Simulation summary

compound  symmetry  case  method  remark  result  experiment
ordered Mg0.5Hg0.5S  R3m, no. 160  -  PET-OMat-S (machine-learned potential)  -  C44 15.16 GPa  -
Au2ZnSiO4  P-3m1, no. 164  sulfur dopant on an oxygen site (3-fold site), 1 in 16  PBE  -  a 2.881 Å; unit-cell parameter c 15.63 Å; average nearest-neighbor distance at the 3-coordinate dopant site 2.277 Å; relative variation of the volume per atom -2.817 %  -
(100)-oriented TiSiO4 surface  Cmmm, no. 65  9.4 Å film  PBEsol  -  electron affinity χ 6.78 eV  -
TaSi3C2Ge2  P3m1  (11-20) surface, 8.4 Å film  r²SCAN  doubtful: it includes the strain energy of another functional's geometry  surface energy per unit area 0.72 J/m^2  -
LiWO3  R-3c, no. 167  -  PBEsol  -  ΔE_f -2.18 eV per atom  -
baddeleyite-type TiO2  P21/c  (001) surface, 10.0 Å film  PET-MAD-S 1.6 (machine-learned potential)  -  surface energy per unit area 0.83 J/m^2  TiO2 (rutile, P42/mnm): mean surface energy = 2.2 J/m² (surface enthalpy)
Cu2AlSn  P-6m2, no. 187  neutral copper antisite on the aluminum site, 32-atom cell  PBEsol  -  mean outward displacement of first-shell atoms from the defect site -0.002 Å; largest displacement magnitude among host-lattice atoms 0.023 Å  -
Mg3Cd3S3TeSe2  P31m  -  PBE  -  ΔE_f -0.90 eV per atom  -